DFT results

- H adsorbed on clean AlN(10-10), coverage 4.3 nm⁻², A = 0.93 nm² per surface cell: r2SCAN+rVV10 valence-band maximum (VBM) of the upper half-slab on the absolute vacuum scale -6.27 eV, E_CBM − E_vac for the slab's top half -2.45 eV
- amorphous In-Zn-O with In:Zn = 1:1, O atom (bonded to 2 In and 2 Zn; 2.80 Å from the defect) at interstitial H (charge -1; as H on metal; nearest metals In at 1.8 Å, In at 2.0 Å, In at 2.9 Å, In at 2.9 Å and In at 3.0 Å): HSE06 on r2SCAN geometries (remark: such values missed their lab check; a learned potential made the glass; usually not the lowest form at this charge) ¹⁷O NMR quadrupolar coupling parameter C_Q -1.34 MHz
- amorphous GeS2, one He atom, at one cell's lowest site, centred 3.29 Å from the nearest atom of the undisturbed glass, closest contact He to S 3.29 Å: rev-vdW-DF2 on r2SCAN+rVV10 geometries (remark: not checked against measurements; a learned potential made the glass) solution energy (relative to the free gas, negative if bound) -0.04 eV
- aqueous conversion of [Sn(CH3N5)(OH)(H2O)2]⁺ (distorted seesaw, singlet, ligand bound by 1 ring N, protonated at ring N) to [Sn(CH2N5)(H2O)4]⁺ (square pyramidal, singlet, ligand bound by 1 ring N), balanced by liquid water; ligand, in any protonation state: 5-aminotetrazolate: r2SCAN-D4/SMD//B3LYP-D4 with no outer waters (remark: not checked against measurements) standard Gibbs free energy change at 25 °C 33.2 kJ mol⁻¹
- zinc-blende gallium(III) arsenide, nitrogen–arsenic defect pair (NAs–AsGa), charge 0, atom: As with 3 As at 2.49 Å and 1 N at 3.00 Å, part of the defect: HSE06 ΔSCF on r2SCAN geometries (remark: such values missed their lab check; one k-point can split like atoms by about 0.3 eV) As 3d core-level shift (CLS) referenced to the ideal bulk crystal 1.05 eV
- NH2/OH/NH-terminated amorphous Si2N2O (1.7, 3.4 and 3.4 groups/nm², respectively), reaction N-H* + Si3H8 → N-SiH2(SiH3)* + SiH4, cell footprint 1.18 nm², gas pressure set to 10 Pa: transition-state theory on ωB97M-V//r2SCAN+rVV10 (remark: r2SCAN+rVV10 missed its lab check on sticking probabilities; its edge-sharing tetrahedra may be unusually reactive; one patch of a glass that a learned potential made; the slab has a lower form; with estimated vibrations) log k (base 10, k in s⁻¹) for the surface reaction from the adsorbed state at 250 °C -4.8
- gas-phase reaction WO2(OiPr)2 → WO2(OH)(OiPr) + propene: ωB97M(2)//PBE0-D3(BJ) (remark: not checked against measurements) ΔH^‡(298 K), single step 211.8 kJ mol⁻¹
- pseudomorphic Os film on Ir(111): DFT-PBEsol (remark: the same calculation in r2SCAN+rVV10 missed its lab check on wetting) layer 1 addition energy per atom, relative to the equilibrium bulk metal (negative: wets) 0.38 eV, formation energy per atom of monolayer 2 relative to the unstrained bulk metal -0.13 eV, formation energy per atom of monolayer 3 relative to the unstrained bulk metal 0.00 eV, change in surface energy on adding the first monolayer, relative to the bulk metal 0.95 J/m^2, adsorption energy per atom of the first monolayer, free-atom reference (positive = exothermic) 9.08 eV, energy of the substrate-capped first monolayer relative to the uncapped overlayer, per film atom -0.39 eV
- surface of amorphous HfO2, initially clean, on which O atoms at an areal density of 7.5 nm⁻² have each been replaced with 2 Cl, A = 1.20 nm² per surface cell: HSE06//r2SCAN+rVV10 (remark: a rebuilt layer, which a real surface needn't reach; one patch of a glass that a learned potential made; the slab may be too thin) valence-band maximum (VBM) of the upper half-slab on the absolute vacuum scale -8.94 eV, E_CBM − E_vac for the slab's top half -4.57 eV
- aqueous conversion of [CoF(OH)(H2O)4] (octahedral, quartet) to [CoF(OH)(H2O)2] (tetrahedral, quartet), any H2O consumed or released counted as liquid water: PBE0-D3(BJ)/SMD//B3LYP-D4 with no outer waters (remark: not checked against measurements) standard Gibbs free energy change at 25 °C -14.1 kJ mol⁻¹
- CO adsorbed on Rh(211) precovered with 15.0 O per nm², 1.07 nm² cell: r2SCAN+rVV10//rev-vdW-DF2 (remark: the same calculation in rev-vdW-DF2 missed its lab check on clean surfaces; an adsorbed state may be short-lived; the search may have missed a lower arrangement of the layer; the slab's lower magnetic state isn't used) adsorption energy ΔE_ads (exothermic negative) -1.28 eV, ΔΔE_ads vs. clean surface (positive = weaker binding) 1.09 eV
- 4H-SiC(0001), with one OH on each top Si atom, reaction O-H* + Hf(NMe2)4 → O-Hf(NMe2)3* + HNMe2 (first ligand exchange), lateral cell area of 0.98 nm²: ωB97M-V//r2SCAN+rVV10 (remark: r2SCAN+rVV10 missed its lab check on barriers; a barrierless path may exist; a lower path may exist; on the hexagonally stacked one of this polytype's two terraces; other bonds change too) backward barrier from the adsorbed products 1.44 eV
- Sc-doped monoclinic ZrO2 (P21/c) with Sc on 6.25% of cation sites and charge-compensating vacancies on 1.56% of O sites, lattice-matched to the polar phase's (001) plane under +2% biaxial strain, own minimum-energy orientation, cation disorder from a single Zr30Sc2O63 SQS: DFT-PBEsol (remark: not checked against measurements) relative energy with respect to the ferroelectric Pca2_1 film -82.9 meV per formula unit
- Cu2O(100) with 5.6 bridging OH/nm² (model of native copper oxide), reaction O-H* + MoOCl4 → O-MoOCl3* + HCl, cell footprint 1.43 nm², gas pressure set to 10 Pa: transition-state theory on optB88-vdW//r2SCAN+rVV10 (remark: r2SCAN+rVV10 missed its lab check on sticking probabilities; a spin crossing wasn't calculated; an electron probably moves on adsorption; with estimated vibrations) common logarithm of the net per-site reaction rate in s⁻¹ at 150 °C, competition from other reactions ignored 4.2, common logarithm of the net per-site reaction rate in s⁻¹ at 250 °C, competition from other reactions ignored 4.2, common logarithm of the net per-site reaction rate in s⁻¹ at 350 °C, competition from other reactions ignored 4.1, common logarithm of the net per-site reaction rate in s⁻¹ at 450 °C, competition from other reactions ignored 4.1
- neutral F atom interacting with a neutral Al atom in vacuum, zero of energy at infinitely separated atoms, lowest electronic state obtained: scalar-relativistic r2SCAN (remark: not checked against measurements) two-body interaction energy at 0.8 Å separation 76.35 eV, two-body interaction energy at 0.9 Å separation 41.53 eV, two-body interaction energy at 1 Å separation 20.32 eV, two-body interaction energy at 1.1 Å separation 7.888 eV, two-body interaction energy at 1.2 Å separation 0.738 eV, two-body interaction energy at 1.3 Å separation -3.271 eV
- a-InGaZnO4 (cooling rate 3 K/ps), O atom (bonded to 1 In, 1 Ga and 1 Zn; 2.97 Å from the defect) at an O vacancy (charge +2; the missing O was bonded to 2 In, 1 Ga and 1 Zn; nearest metals In at 2.3 Å, Zn at 2.4 Å, In at 2.4 Å, Ga at 2.7 Å and Zn at 3.2 Å): DFT-r2SCAN (remark: not checked against measurements; a learned potential made the glass; without the cell's charged background, about 0.2 eV higher per unit of positive charge; with the core hole its sign may differ) O 1s binding energy shift in the initial-state approximation, relative to the O mean in the pristine film 0.16 eV, ΔEB(O 1s, initial state) with respect to the same site in the defect-free cell 0.38 eV
- perovskite KTaO3, (001) film at 0% biaxial strain, space group Pm-3m, pseudocubic axes a ≤ b, single domain at 0 K and fixed strain: r2SCAN+rVV10 with PBEsol's Born charges and ε∞ (remark: this method missed its lab check; the soft mode is very sensitive to the pseudopotentials) relative permittivity normal to the film between −1 and +1 MV/cm 136, P_ind normal to the film (E = 1 MV/cm) 11.94 μC cm⁻², volumetric energy storage density (ESD) at 1 MV/cm applied across the film thickness 4.77 J/cm³
- amorphous In-Ga-O with In:Ga = 3:1, In atom (bonded to 5 O; to 6 O without the defect; 2.41 Å from the defect) at an O vacancy holding one H (charge -1; as H on metal; the missing O was bonded to 2 In and 2 Ga; nearest metals Ga at 2.0 Å, In at 2.2 Å, In at 2.4 Å, Ga at 2.5 Å and Ga at 3.3 Å): LAK on r2SCAN geometries (remark: such values missed their lab check, which had only other elements; a learned potential made the glass; it may ionize in a larger cell; metals trap two of the electrons, and in HSE06 such forms are almost never as stable as charge +1; includes a lasting rearrangement of the glass) ¹¹⁵In nuclear quadrupole coupling constant (C_Q) 327 MHz
- Ga (Cmcm): RPBE (remark: not checked against measurements; the lattice has imaginary phonons at 295 K in one or more functionals) spin-summed Fermi surface area 43.1 Å⁻², mean Fermi velocity vF 15.0 ×10⁵ m/s, g(EF), electronic density of states per atom at the Fermi level 0.390 states/(eV atom)
- an isolated pair of neutral Si and Xe atoms, lowest electronic state found, relative to the separate atoms: scalar-relativistic ωB97M-V (remark: not checked against measurements) two-body interaction energy at 0.6 Å separation 841.2 eV, two-body interaction energy at 0.7 Å separation 514.8 eV, two-body interaction energy at 0.8 Å separation 323.1 eV, two-body interaction energy at 0.9 Å separation 212.6 eV, two-body interaction energy at 1 Å separation 145.9 eV, two-body interaction energy at 1.1 Å separation 102.8 eV
- Ru(0001), with a quarter layer of O in hcp hollows (2×2), C atom (bonded to 2 O and C) of intact adsorbed CF3COOH, coverage 0.99 per nm²: r2SCAN ΔSCF on r2SCAN+rVV10 geometries (remark: its lab check passed, but had no case like this) BE(C 1s) relative to the Fermi edge with single-line experimental calibration 287.68 eV
- Y2Si2O7 in non-crystalline form, reaction Si-O + H2O → Si-OH + H-O of one molecule with one Si-O bond, single site chosen for a low-energy product: bond length 1.7 Å, Si under attack bound to 4 O, departing O bound to 2 Si and 1 Y with angles of 128° and 139° to that bond: r2SCAN+rVV10 (remark: a learned potential made the glass; the highest of 3 saddles; the H passes by way of another atom) theoretical HOMO–LUMO gap of the transition-state cell at Γ 4.82 eV
- the reaction Hacac* → acac* + H* on Cu(111), Hacac: acetylacetone (enol), acac: acetylacetonate: rev-vdW-DF2 r(O···H) of the scissile bond in the transition structure 1.42 Å, abs(ν_imag) at the TS, rigid slab 1057 cm-1, net charge on the adsorbate at the saddle point (Bader partitioning) -0.46 e, ΔE_ZPE‡ for the forward reaction -0.22 eV
- densified a-SiO2, one HCl molecule, passing through a ring of 7 Si and 7 O at one periodic cell's bottleneck, centred 1.89 Å from the nearest atom of the undisturbed structure, closest contact 1.53 Å between H of the gas and O of the glass: r2SCAN on r2SCAN+rVV10 geometries (remark: not checked against measurements; the glass is a bond-switching model; for the intact gas, which may also react with the glass) permeation energy barrier ΔE_perm (top of the easiest pathway through the glass, with the free gas as zero) 2.86 eV, diffusion barrier (highest point on the lowest-barrier path through the glass, relative to the lowest-energy site) 2.61 eV
- amorphous mixed oxide of indium, gallium and zinc in the atomic proportions 1:3:6, O atom (neighbours Zn at 1.85 Å (which has 3 O), Zn at 1.90 Å (4 O), Zn at 1.94 Å (4 O); 2.81 Å from the defect) at an O vacancy (charge 0; the missing O was bonded to 1 In, 1 Ga and 1 Zn; nearest metals Ga at 1.7 Å, In at 1.8 Å, Zn at 2.5 Å, Zn at 3.3 Å and Zn at 3.5 Å), 1 eV broadening, energies calibrated against the measured ZnO peak: LAK with a full core hole on r2SCAN geometries (remark: not checked against measurements; a learned potential made the glass) O K-edge absorption intensity at the top of peak 1 of 3 (as a cross section) 0.88 Mb, σ_abs at O K-edge peak 2 of 3 0.44 Mb, σ_abs at the 3rd of 3 O K-edge peaks 0.39 Mb
- La2O3 in non-crystalline form, one H2O molecule, static geometry at the minimum-energy site of one simulation cell, centre 2.48 Å from the closest atom of the guest-free glass, closest contact H···O = 1.47 Å: r2SCAN+rVV10 (remark: a learned potential made the glass; for the intact gas, which may also react with the glass; a structure isn't fully relaxed) 7th highest harmonic frequency from the guest-only partial Hessian 320 cm-1, 8th highest harmonic frequency from the guest-only partial Hessian 240 cm-1, 9th highest harmonic frequency from the guest-only partial Hessian 140 cm-1
- aqueous half-reaction [Ru(OH)5(H2O)]⁻ + H⁺ + e⁻ ⇌ [Ru(OH)4(H2O)2]⁻: LC-ωPBE-D3(BJ)/SMD//B3LYP-D4 with no outer waters (remark: the same calculation in ωB97M-V/SMD missed its lab check; the method's mean absolute error on like measurements is 0.44 V) standard reduction potential on the SHE scale 0.43 V
- neutral Si atom interacting with a neutral Nb atom in vacuum, zero of energy at infinitely separated atoms, lowest electronic state obtained: scalar-relativistic CCSD(T) (remark: not checked against measurements) two-body interaction energy at 0.6 Å separation 629.2 eV, two-body interaction energy at 0.7 Å separation 385.9 eV, two-body interaction energy at 0.8 Å separation 250.8 eV, two-body interaction energy at 0.9 Å separation 165.4 eV, two-body interaction energy at 1 Å separation 107.3 eV, two-body interaction energy at 1.1 Å separation 68.59 eV
- gas-phase reaction ReCp(CO)2(CNMe) → ReCp(CO)2 + CNMe, CNMe: methyl isocyanide: a collision-limit estimate on CCSD(T)//PBE0-D3(BJ) (remark: not checked against measurements) upper-bound log10 k(p→∞) at 200 °C, with k in s⁻¹ -13.3, upper-bound log10 k(p→∞) at 300 °C, with k in s⁻¹ -7.9, upper-bound log10 k(p→∞) at 400 °C, with k in s⁻¹ -4.1
- transition state of the gas-phase reaction Mo(CO)5 + cyclo[NHSiH2NHSiH2] → MoH(cyclo[NSiH2NHSiH2])(CO)5, singlet path; second reactant: a molecular model of a silazane ring of two Si; surface modeled: silicon nitride: ωB97X-D3(BJ) length of the breaking H–N bond 1.68 Å, Mayer bond order (MBO) of the H–N bond being broken 0.13, length of the developing molybdenum–hydrogen bond 1.70 Å, Mayer bond order of the forming Mo-H bond 0.59, length of the developing molybdenum–nitrogen bond 2.18 Å, Mayer bond order of the forming Mo-N bond 0.50
- transition state for the gas-phase ligand-exchange reaction GeCl4 + Al(CH3)3 → GeCl3CH3 + Al(CH3)2Cl, on the singlet potential energy surface: ωB97X-D3(BJ) length of the breaking Ge–Cl bond 2.22 Å, Mayer bond order (MBO) of the Ge–Cl bond being broken 0.76, length of the breaking Al–C bond 2.04 Å, Mayer bond order (MBO) of the Al–C bond being broken 0.73, length of the developing germanium–carbon bond 2.50 Å, Mayer bond order of the forming Ge-C bond 0.41
- the gas-phase dissociation YCl2(OMe)⁺ → YCl(OMe)⁺ + Cl: ωB97M-V//ωB97X-D3(BJ) (remark: not checked against measurements) energy of dissociation at 0 K 1.54 eV